Computed values

crystal & space group & system & functional & remark & substitutional energy [eV] \\
\hline
HgZn5S5Se & P3m1 & Te substituting for S (site 5 of 5), 1 in 20 & MACE-MPA-0 (machine-learned potential) & - & 1.0 \\
RaAl2Te4 & I422 & Cs substituting for Ra, 1 in 4 & PET-MAD-S 1.6 (machine-learned potential) & - & 1.3 \\
ZnCdO2 & P2 & Ga-for-Cd substitution (site 2 of 2), 1 of 6 replaced & BEEF-vdW & - & -1.3 \\
W2La2O9 & P-1 & Pb-for-La substitution (site 2 of 2), 1 of 4 replaced & TPSS & doubtful: it includes the strain energy of another functional's geometry & 7.8 \\
BiCaS2Br & C2/m & As-for-S substitution (4-fold site), 1 of 12 replaced & PBEsol & - & 2.4 \\
Pt2HfS3Se3 & P3m1 & P-for-S substitution (site 1 of 3), 1 of 12 replaced & r2SCAN+D3(BJ) & - & 0.7 \\
Al2Ga3In3P8 & P222 & B-for-Al substitution, 1 of 4 replaced & r2SCAN & - & 2.0 \\
RuOsTiSi & F-43m & Ga-for-Si substitution, 1 of 8 replaced & HSE06 & doubtful: it includes the strain energy of another functional's geometry & 1.1 \\
In8Te3Se4S & P3m1 & Br-for-Se substitution (site 3 of 4), 1 of 12 replaced & SCAN+rVV10 & doubtful: it includes the strain energy of another functional's geometry & 0.7 \\
HgAgSBr & Pmma & P-for-S substitution, 1 of 8 replaced & MS-B86bl & doubtful: it includes the strain energy of another functional's geometry & 0.9 \\
NbHf2TiO8 & Pmm2 & Zr-for-Hf substitution (site 2 of 2), 1 of 4 replaced & MACE-MPA-0 (machine-learned potential) & - & 0.7 \\
B2 PdAl & Pm-3m & Ni substituting for Pd, 1 in 16 & optB86b-vdW & doubtful: it includes the strain energy of another functional's geometry & 0.6 \\
AlGa2InP4 & I-4 & Zn-for-Al substitution, 1 of 5 replaced & optPBE-vdW & doubtful: it includes the strain energy of another functional's geometry & 1.5 \\
Cu2GeTe3 & Cm & Zn-for-Ge substitution, 1 of 5 replaced & PBEsol & - & -0.7 \\
TiTa4C5 & R-3m & Si-for-C substitution (site 2 of 3), 1 of 20 replaced & HSE06 & - & 4.1 \\
V3Mo & Fm-3m & Nb substituting for Mo, 1 in 8 & PBEsol & - & 0.5 \\
β-MoB2 & - & Mn-for-Mo substitution, 1 of 8 replaced & optB88-vdW & doubtful: it includes the strain energy of another functional's geometry & 0.7 \\
InAlP2 & Cm & Ge substituting for P (site 1 of 6), 1 in 18 & HSE06 & doubtful & 2.2 \\
stannite ZnCu2GeTe4 & - & vanadium-for-Zn substitution, 1 of 5 replaced & r2SCAN & doubtful & 0.6 \\
SnHgCu2S2Te2 & Fmm2 & Zn-for-Hg substitution, 1 of 4 replaced & r2SCAN+SOC & doubtful: it includes the strain energy of another functional's geometry & -0.9 \\
GaB2P2Sb & P3m1 & As-for-P substitution (next to 3 B and 1 Ga), 1 of 8 replaced & PBEsol & - & 0.1 \\
Y2Sb & I4/mmm & Bi-for-Sb substitution, 1 of 10 replaced & r2SCAN & - & 0.6 \\
A15 PdV3 & Pm-3n & Pt-for-vanadium substitution, 1 of 24 replaced & PBEsol & - & -0.9 \\
InGa4As2Sb3 & Cm & P substituting for Sb (next to 4 Ga), 1 in 9 & HSE06 & - & -0.2 \\